Calculated properties

## dissociative ionization of gas-phase MoO₂ by electron impact to give MoO⁺ + O + 2e⁻
ωB97M-V//ωB97X-D3(BJ) results
remark: not checked against measurements; a ground state's spin is unsure
thermochemical reaction threshold ΔE(0 K): 13.79 eV

## the gas-phase ion-pair formation e⁻ + GeMe2I2 → GeMeI2⁻ + CH3⁺ + e⁻
CCSD(T)//ωB97X-D3(BJ) results
remark: not checked against measurements
thermochemical reaction threshold ΔE(0 K): 9.93 eV

## the gas-phase dissociative electron attachment e⁻ + NbBr3 → NbBr2 + Br⁻
PBE0-D3(BJ)//ωB97X-D3(BJ) results
remark: not checked against measurements
thermochemical reaction threshold ΔE(0 K): 0.41 eV

## gas-phase dissociative ionization e⁻ + SiH3Ph → SiH3⁺ + Ph + 2 e⁻
B2GP-PLYP-D3(BJ)//ωB97X-D3(BJ) results
remark: not checked against measurements
thermochemical reaction threshold ΔE(0 K): 12.18 eV

## appearance of I⁺ from gaseous MoO₂I under electron impact (co-products: MoO₂ + 2 e⁻)
B2GP-PLYP-D3(BJ)//ωB97X-D3(BJ) results
remark: not checked against measurements; includes a large, rough spin-orbit shift
thermochemical reaction threshold ΔE(0 K): 13.66 eV

## dissociative ionization of gas-phase GeHF₂ by electron impact to give GeHF⁺ + F + 2e⁻
CCSD(T)//ωB97X-D3(BJ) results
remark: not checked against measurements
thermochemical reaction threshold ΔE(0 K): 13.64 eV

## the gas-phase ion-pair formation e⁻ + GeF3 → GeF2⁺ + F⁻ + e⁻
ωB97M-V//ωB97X-D3(BJ) results
remark: not checked against measurements
thermochemical reaction threshold ΔE(0 K): 10.97 eV

## gas-phase dissociative ionization e⁻ + PO(OMe)2 → P(OMe)2 + O⁺ + 2 e⁻
r2SCAN-D4//ωB97X-D3(BJ) results
remark: not checked against measurements
thermochemical reaction threshold ΔE(0 K): 19.27 eV

## gas-phase dissociative electron attachment e⁻ + BMe(OMe) → B(OMe) + CH3⁻
ωB97M-V//ωB97X-D3(BJ) results
remark: not checked against measurements
thermochemical reaction threshold ΔE(0 K): 2.23 eV

## gas-phase dissociative electron attachment e⁻ + 4-MeC6H4NH2 → C7H8N (SMILES Cc1ccc([NH])cc1) + H⁻, parent molecule: 4-methylaniline
B2GP-PLYP-D3(BJ)//ωB97X-D3(BJ) results
remark: not checked against measurements; spin-contaminated
thermochemical reaction threshold ΔE(0 K): 3.42 eV

## the gas-phase dissociative ionization e⁻ + TiCl4(NH3) → TiCl4⁺ + NH3 + 2 e⁻
B2GP-PLYP-D3(BJ)//ωB97X-D3(BJ) results
remark: not checked against measurements
thermochemical reaction threshold ΔE(0 K): 11.93 eV

## the gas-phase dissociative ionization e⁻ + CHFCl → CFCl⁺ + H + 2 e⁻
ωB97M-V//ωB97X-D3(BJ) results
remark: not checked against measurements
thermochemical reaction threshold ΔE(0 K): 13.28 eV

## electron-attachment-induced cleavage of vapor-phase NbF₄ into neutral NbF₃ and the atomic fluorine anion
r2SCAN-D4//ωB97X-D3(BJ) results
remark: not checked against measurements; a ground state's spin is unsure
thermochemical reaction threshold ΔE(0 K): 2.54 eV

## IrClBr⁻ + Br dissociation channel of electron attachment to an isolated IrClBr₂ molecule
PBE0-D3(BJ)//ωB97X-D3(BJ) results
remark: not checked against measurements
thermochemical reaction threshold ΔE(0 K): -0.84 eV

## gas-phase electron-impact dissociative ionization TaS + e⁻ → Ta⁺ + S + 2e⁻
CCSD(T)//ωB97X-D3(BJ) results
remark: not checked against measurements; a large triples correction; a ground state's spin is unsure; an atom's spin-orbit lowering may be too small
thermochemical reaction threshold ΔE(0 K): 13.11 eV

## gas-phase dissociative electron attachment e⁻ + Mg(NH2)(OtBu) → Mg(OtBu)⁻ + NH2
r2SCAN-D4//ωB97X-D3(BJ) results
remark: not checked against measurements
thermochemical reaction threshold ΔE(0 K): 2.15 eV